r2SCAN meta-GGA predicts that a neutral nitrogen vacancy (next to 2 Ga and 4 Sc) in monoclinic ScGaN2 [C2/m] (cell size N_atoms = 32) has an average outward displacement of the defect's nearest neighbors of 0.011 Å and a maximum host-atom displacement Δr_max of 0.109 Å.

r2SCAN meta-GGA predicts that a neutral nickel vacancy in cubic ScNi4Ga [F-43m] (cell size N_atoms = 24) has an average outward displacement of the defect's nearest neighbors of -0.058 Å and a maximum host-atom displacement Δr_max of 0.110 Å.

r2SCAN meta-GGA gives a neutral aluminum antisite on the lanthanum site in tetragonal LaY2AlC [P4/mmm] (cell size N_atoms = 40) an average outward displacement of the defect's nearest neighbors of -0.377 Å and a maximum host-atom displacement Δr_max of 0.377 Å.

r2SCAN meta-GGA predicts that a neutral magnesium antisite on the zinc site in tetragonal MgPd2Zn [I4/mmm] (cell size N_atoms = 32) has an average outward displacement of the defect's nearest neighbors of 0.029 Å and a maximum host-atom displacement Δr_max of 0.030 Å.

r2SCAN meta-GGA predicts that a neutral copper vacancy (site 3 of 5) in orthorhombic NiCu5 [Amm2] (cell size N_atoms = 36) has an average outward displacement of the defect's nearest neighbors of -0.024 Å and a maximum host-atom displacement Δr_max of 0.030 Å.

r2SCAN meta-GGA predicts that a neutral Hf-on-Zr antisite in HfZrNb2N4 [P-6m2] (32-atom cell) has an average outward displacement of the defect's nearest neighbors of -0.021 Å and a maximum host-atom displacement Δr_max of 0.021 Å.

r2SCAN+D3(BJ) predicts that a neutral Zn-on-Sn antisite in CdSnZn2O4 [Pm] (32-atom cell) (remark: doubtful: a label or description may not fit the structure that was computed) has an average outward displacement of the defect's nearest neighbors of 0.073 Å and a maximum host-atom displacement Δr_max of 0.331 Å.

r2SCAN meta-GGA predicts that a neutral carbon vacancy (site 3 of 3) in rhombohedral Zr2Nb2C3 [R3m] (cell size N_atoms = 28) has an average outward displacement of the defect's nearest neighbors of 0.062 Å and a maximum host-atom displacement Δr_max of 0.093 Å.

r2SCAN meta-GGA gives a neutral barium vacancy in triclinic Ba2AuN2 [P-1] (cell size N_atoms = 30) an average outward displacement of the defect's nearest neighbors of 0.129 Å and a maximum host-atom displacement Δr_max of 1.145 Å.

HSE06 hybrid DFT gives a neutral sulfur antisite on the tellurium site in orthorhombic MgCdSTe [Pmm2] (cell size N_atoms = 32) an average outward displacement of the defect's nearest neighbors of -0.233 Å and a maximum host-atom displacement Δr_max of 0.257 Å.

HSE06 hybrid DFT gives a neutral indium vacancy in orthorhombic indium titanate (In2TiO5) [Cmcm] (cell size N_atoms = 48) an average outward displacement of the defect's nearest neighbors of 0.154 Å and a maximum host-atom displacement Δr_max of 0.418 Å.

r2SCAN meta-GGA gives a neutral Si vacancy (site 2 of 3) in Ca2Pt3NiSi4 [P-4m2] (30-atom cell) an average outward displacement of the defect's nearest neighbors of 0.018 Å and a maximum host-atom displacement Δr_max of 0.069 Å.

r2SCAN meta-GGA predicts that a neutral Ga vacancy (5-fold site) in Ca2Ir4Ga3Sn [P-4m2] (30-atom cell) has an average outward displacement of the defect's nearest neighbors of -0.542 Å and a maximum host-atom displacement Δr_max of 1.421 Å.

DFT (PBEsol) predicts that a neutral germanium vacancy (site 2 of 4) in triclinic SnSi5C2Ge4 [P1] (cell size N_atoms = 24) has an average outward displacement of the defect's nearest neighbors of -0.572 Å and a maximum host-atom displacement Δr_max of 1.937 Å.

r2SCAN+D3(BJ) gives a neutral platinum vacancy in trigonal SnPtSSe3 [P3m1] (cell size N_atoms = 24) an average outward displacement of the defect's nearest neighbors of -0.110 Å and a maximum host-atom displacement Δr_max of 0.791 Å.

r2SCAN+D3(BJ) predicts that a neutral sulfur vacancy (site 4 of 7) in trigonal Mo4S7Te [P3m1] (cell size N_atoms = 36) has an average outward displacement of the defect's nearest neighbors of -0.004 Å and a maximum host-atom displacement Δr_max of 0.098 Å.

r2SCAN meta-GGA predicts that a neutral silver vacancy (next to 6 Ag and 6 Cu) in trigonal Ag5Cu4 [P31m] (cell size N_atoms = 27) has an average outward displacement of the defect's nearest neighbors of -0.059 Å and a maximum host-atom displacement Δr_max of 0.176 Å.

r2SCAN meta-GGA predicts that a neutral Zn vacancy in HfRh2Zn [P4/mmm] (32-atom cell) has an average outward displacement of the defect's nearest neighbors of -0.020 Å and a maximum host-atom displacement Δr_max of 0.104 Å.

r2SCAN meta-GGA predicts that a neutral zirconium vacancy in rhombohedral Zr2VNi3 [R-3m] (cell size N_atoms = 24) has an average outward displacement of the defect's nearest neighbors of -0.070 Å and a maximum host-atom displacement Δr_max of 1.204 Å.

r2SCAN+D3(BJ) gives a neutral tellurium vacancy in hexagonal Nb2Se3Te [P-6m2] (cell size N_atoms = 36) an average outward displacement of the defect's nearest neighbors of 0.581 Å and a maximum host-atom displacement Δr_max of 1.848 Å.

r2SCAN meta-GGA gives a neutral tungsten antisite on the niobium site in rhombohedral Nb3W4 [R3] (cell size N_atoms = 35) an average outward displacement of the defect's nearest neighbors of -0.012 Å and a maximum host-atom displacement Δr_max of 0.022 Å.

r2SCAN+D3(BJ) predicts that a neutral selenium vacancy (site 2 of 2) in trigonal WMo3S4Se2Te2 [P3m1] (cell size N_atoms = 36) has an average outward displacement of the defect's nearest neighbors of -0.023 Å and a maximum host-atom displacement Δr_max of 0.054 Å.

r2SCAN meta-GGA predicts that a neutral In vacancy (6-fold site) in CaMg6In4 [P-6m2] (33-atom cell) has an average outward displacement of the defect's nearest neighbors of -0.092 Å and a maximum host-atom displacement Δr_max of 0.282 Å.

r2SCAN meta-GGA predicts that a neutral gallium antisite on the aluminum site (3-fold site) in triclinic Ga5Al2N5P2 [P1] (cell size N_atoms = 28) has an average outward displacement of the defect's nearest neighbors of 0.052 Å and a maximum host-atom displacement Δr_max of 0.056 Å.